Computed values

1. Mn$_5$Ni$_8$Cu$_3$Ga$_4$ (No. 107): PBE calculated bandgap energy 0.00 eV
2. ZnTh(BO$_3$)$_2$ (No. 118): HSE06 calculated bandgap energy 5.91 eV
3. half-Heusler MnNiSb (F-43m): r²SCAN calculated bandgap energy 0.00 eV [measured: band gap 0 eV (C1_b half-Heusler, metallic, no gap)]